Computed values

Crystal & Symmetry & Case & Functional & Calculated band gap [eV] \\
\hline
monoclinic Al₄SeS₃ & Cm & - & r2SCAN+D3(BJ) & 1.63 \\
Sr2PtRh3 & R-3m & - & HSE06 & 0.00 \\
rhombohedral WCd₂MgO₆ & R3 & +4.5% shear strain between [0001] and [11-20] & PBEsol & 2.46 \\
tetragonal Zn₃BeSe₄ & P-4m2 & - & DD-RSH-CAM & 3.43 \\